Formula & Symmetry & System & Functional & Remark & Relative energy vs. Imm2 ordering [meV per atom] \\
\hline
monoclinic AlGa2Sb3 & Cm & - & RPBE & doubtful: it includes the strain energy of another functional's geometry & -0.295 \\
monoclinic CHfN2Zr2 & C2/c & - & PBEsol & doubtful: it includes the strain energy of another functional's geometry & -0.766 \\
orthorhombic BaO6Pb2Sr & Pmma & ordering with Pmma symmetry, 33% of pairs unlike & PBEsol+D3(BJ) & doubtful: it includes the strain energy of another functional's geometry & 2.234 \\
TaNbSb2 & P1 & P1 order with 56% unlike pairs & HSEsol & doubtful: it includes the strain energy of another functional's geometry & 1.528 \\
orthorhombic GeO8SiSn2 & Pmmn & - & LDA & doubtful: it includes the strain energy of another functional's geometry & -3.261 \\